Simulation summary

* Ti₈C₂N(001) in C2/m, #12, 4.5 Å thick film: DFT (PBEsol) surface energy 2.05 J/m²
* Hf₄VC₅ in I4/mmm, #139, neutral missing vanadium atom (Va_V), 50-site supercell: r2SCAN meta-GGA density of states within about 0.4 eV of the Fermi level 0.173 states/eV per atom
* Ba₂Zn₂O₂SeTe in P3m1, #156, nitrogen dopant on a selenium site (N_Se), sublattice concentration 1/4: r2SCAN meta-GGA calculated widest gap near the Fermi level 2.246 eV, calculated gap between filled and empty levels 0.000 eV
* ordered Zr₀.₇₅Ti₀.₂₅As in P3m1, #156, neutral missing arsenic atom (v_As) (site 2 of 4), 32-site supercell: r2SCAN meta-GGA mean outward shift of the defect site's first shell of neighbours 0.067 Å, largest shift of a host atom 0.083 Å
* ordered InP₀.₂₅As₀.₂₅Sb₀.₅(112̄0) in P3m1, #156, 11.0 Å thick film: r2SCAN meta-GGA mean distance to the nearest neighbour 2.662 Å, distance between the film's outermost nuclei 9.827 Å, shortest distance between two atoms 2.492 Å
* TaCu(101) in P4/nmm, #129, 10.4 Å thick film: rVV10 (remark: doubtful: it includes the strain energy of another functional's geometry) surface energy 2.43 J/m²
* Ca₂Ta₂O₇(110) in C2/m, #12, 5.4 Å thick film: AM05 calculated smallest direct gap 4.069 eV
* Ba₂In₆Sn in P3̄m1, #164: DFT (PBEsol) density of states within about 0.2 eV of the Fermi level 0.546 states/eV per atom
* CaPtAs(112̄0) in P6̄m2, #187, 10.5 Å thick film: HSE06 hybrid DFT (remark: doubtful: it includes the strain energy of another functional's geometry) surface energy 1.03 J/m²
* BaCuSn(110) in C2/m, #12, 8.3 Å thick film: HSE06 hybrid DFT (remark: doubtful: it includes the strain energy of another functional's geometry) surface energy 0.70 J/m²
* Cu₄MnSe₄ in I4̄2m, #121: DFT (PBEsol) lowest optical phonon at the zone centre (negative if imaginary) 63.99 cm⁻¹
* BaFe2H6 in P6/mmm: PBEsol+DMFT largest lasting moment of a d shell in the paramagnet 1.721 μB, largest instantaneous moment of a d shell 2.256 μB